1. V6MnGa in Pm-3: r²SCAN absorption of a small sphere in water (400 to 700 nm) 12 μm²/μm³, absorption of a small sphere in water (700 to 1350 nm) 2.9 μm²/μm³
2. Ca2MgIr3Ge4 in P-4m2: r²SCAN absorption of a small sphere in water (400 to 700 nm) 28 μm²/μm³, absorption of a small sphere in water (700 to 1350 nm) 4.9 μm²/μm³
3. monoclinic PtAg2Ga8 in C2/m: r²SCAN absorption of a small sphere in water (400 to 700 nm) 9.1 μm²/μm³, absorption of a small sphere in water (700 to 1350 nm) 2.8 μm²/μm³
4. WPt in Amm2: r²SCAN absorption of a small sphere in water (400 to 700 nm) 7.9 μm²/μm³, absorption of a small sphere in water (700 to 1350 nm) 3.2 μm²/μm³
5. ScTiIr in P-62m: r²SCAN absorption of a small sphere in water (400 to 700 nm) 11 μm²/μm³, absorption of a small sphere in water (700 to 1350 nm) 5.8 μm²/μm³
6. monoclinic Pd5Cu2Au4 in C2/m: r²SCAN absorption of a small sphere in water (400 to 700 nm) 20 μm²/μm³, absorption of a small sphere in water (700 to 1350 nm) 4.4 μm²/μm³
7. LaY2Mg3Pt3 in Amm2: r²SCAN absorption of a small sphere in water (400 to 700 nm) 23 μm²/μm³, absorption of a small sphere in water (700 to 1350 nm) 6.5 μm²/μm³
8. hexagonal Ti3GeC2 in P6_3/mmc: r²SCAN absorption of a small sphere in water (400 to 700 nm) 13 μm²/μm³, absorption of a small sphere in water (700 to 1350 nm) 4.8 μm²/μm³
9. hexagonal Y2In in P6_3/mmc: r²SCAN absorption of a small sphere in water (400 to 700 nm) 18 μm²/μm³, absorption of a small sphere in water (700 to 1350 nm) 5.6 μm²/μm³
10. Ni3IrTe8 in C2/m: r2SCAN+rVV10 absorption of a small sphere in water (400 to 700 nm) 19 μm²/μm³, absorption of a small sphere in water (700 to 1350 nm) 4.6 μm²/μm³
11. La2Pd3AgGe4 in P-4m2: r²SCAN absorption of a small sphere in water (400 to 700 nm) 23 μm²/μm³, absorption of a small sphere in water (700 to 1350 nm) 7.0 μm²/μm³
12. Y2ScSe3 in Immm: r²SCAN absorption of a small sphere in water (400 to 700 nm) 48 μm²/μm³, absorption of a small sphere in water (700 to 1350 nm) 7.8 μm²/μm³
13. tetragonal Mg2Au2In in P4/mbm: r²SCAN absorption of a small sphere in water (400 to 700 nm) 10 μm²/μm³, absorption of a small sphere in water (700 to 1350 nm) 1.4 μm²/μm³
14. Ca3ZnSc3S8 in R-3m: r²SCAN absorption of a small sphere in water (400 to 700 nm) 1.6 μm²/μm³, absorption of a small sphere in water (700 to 1350 nm) 3.6 μm²/μm³
15. orthorhombic K3Hg2 in Immm: r²SCAN absorption of a small sphere in water (400 to 700 nm) 65 μm²/μm³, absorption of a small sphere in water (700 to 1350 nm) 9.0 μm²/μm³
16. orthorhombic Ca2Pd2Hg in Immm: r²SCAN absorption of a small sphere in water (400 to 700 nm) 28 μm²/μm³, absorption of a small sphere in water (700 to 1350 nm) 8.7 μm²/μm³
17. orthorhombic WNiPt2 in Pmmm: r²SCAN absorption of a small sphere in water (400 to 700 nm) 8.6 μm²/μm³, absorption of a small sphere in water (700 to 1350 nm) 3.3 μm²/μm³
18. orthorhombic Sc3Pt4Zn4 in Immm: r²SCAN absorption of a small sphere in water (400 to 700 nm) 18 μm²/μm³, absorption of a small sphere in water (700 to 1350 nm) 4.1 μm²/μm³
19. monoclinic La2Cu7Zn3 in P2/m: r²SCAN absorption of a small sphere in water (400 to 700 nm) 26 μm²/μm³, absorption of a small sphere in water (700 to 1350 nm) 2.9 μm²/μm³
20. monoclinic Ba2Ga3Si2 in C2/m: r²SCAN absorption of a small sphere in water (400 to 700 nm) 12 μm²/μm³, absorption of a small sphere in water (700 to 1350 nm) 5.0 μm²/μm³
21. cubic Y3MgC in Pm-3m: r²SCAN absorption of a small sphere in water (400 to 700 nm) 15 μm²/μm³, absorption of a small sphere in water (700 to 1350 nm) 6.5 μm²/μm³
22. rhombohedral K3Mn2O8 in R-3m: r2SCAN+U absorption of a small sphere in water (400 to 700 nm) 7.3 μm²/μm³, absorption of a small sphere in water (700 to 1350 nm) 0.02 μm²/μm³
23. orthorhombic LuNiSn in Pnma: r²SCAN absorption of a small sphere in water (400 to 700 nm) 17 μm²/μm³, absorption of a small sphere in water (700 to 1350 nm) 6.6 μm²/μm³
24. tetragonal Ba4GaSb4 in P4_2/nmc: r2SCAN+rVV10 absorption of a small sphere in water (400 to 700 nm) 12 μm²/μm³, absorption of a small sphere in water (700 to 1350 nm) 4.7 μm²/μm³
25. monoclinic Y3RhTe in P2_1/m: r2SCAN+rVV10 absorption of a small sphere in water (400 to 700 nm) 18 μm²/μm³, absorption of a small sphere in water (700 to 1350 nm) 9.1 μm²/μm³
26. hexagonal Y3Mg3Pt2Au in P-62m: r²SCAN absorption of a small sphere in water (400 to 700 nm) 22 μm²/μm³, absorption of a small sphere in water (700 to 1350 nm) 6.6 μm²/μm³
27. trigonal CaAgGa2Al2 in P-3m1: r²SCAN absorption of a small sphere in water (400 to 700 nm) 12 μm²/μm³, absorption of a small sphere in water (700 to 1350 nm) 5.1 μm²/μm³
28. RuPdAs in F-43m: r²SCAN absorption of a small sphere in water (400 to 700 nm) 19 μm²/μm³, absorption of a small sphere in water (700 to 1350 nm) 6.0 μm²/μm³
29. tetragonal Mg8PtIn5 in I-4m2: r²SCAN absorption of a small sphere in water (400 to 700 nm) 9.2 μm²/μm³, absorption of a small sphere in water (700 to 1350 nm) 2.6 μm²/μm³
30. monoclinic Ca3Cu2Ga4 in C2/m: r²SCAN absorption of a small sphere in water (400 to 700 nm) 26 μm²/μm³, absorption of a small sphere in water (700 to 1350 nm) 4.9 μm²/μm³
31. trigonal CrNi3Sb4 in P-3m1: r²SCAN absorption of a small sphere in water (400 to 700 nm) 17 μm²/μm³, absorption of a small sphere in water (700 to 1350 nm) 5.8 μm²/μm³
32. La4Ni3Sb8 in I-42m: r2SCAN+rVV10 absorption of a small sphere in water (400 to 700 nm) 20 μm²/μm³, absorption of a small sphere in water (700 to 1350 nm) 6.2 μm²/μm³